crystal & symmetry & functional & G-modulus [GPa] & Young's modulus (Y) [GPa] \\
\hline
Be$_2$NiO$_4$ & R-3m, rhombohedral & r²SCAN+rVV10 & 69 & 170 \\
Fe2V4O13 & P21/c & r²SCAN+U & 28.7 & 71 \\
Ir$_3$Pa$_3$Sb$_4$ & I-43d, cubic & r²SCAN+rVV10 & 70 & 182 \\
As$_6$La$_7$Sb$_3$ & Fm-3m, cubic & r2SCAN meta-GGA & 38 & 96 \\
BiF$_6$Gd & Amm2, orthorhombic & r2SCAN meta-GGA & 42 & 110 \\
GeOs$_4$Si$_3$ & R3, rhombohedral & r²SCAN+rVV10 & 86 & 228 \\
C$_2$SSnTi$_4$ & P-6m2, hexagonal & r2SCAN meta-GGA & 110 & 269 \\
B$_2$CoNb$_2$Rh & P2$_1$/m, monoclinic & r2SCAN meta-GGA & 138 & 356 \\
Cd$_2$LuYb & Fm-3m, cubic & r2SCAN meta-GGA & 27 & 69 \\
ZrOsInGa4 & P4/mmm & r2SCAN meta-GGA & 47 & 124 \\
Co$_7$Ge$_6$Hf$_4$ & Im-3m, cubic & DFT (PBE) & 104 & 260 \\
B$_4$IrTa & Pmma, orthorhombic & r2SCAN meta-GGA & 207.4 & 502 \\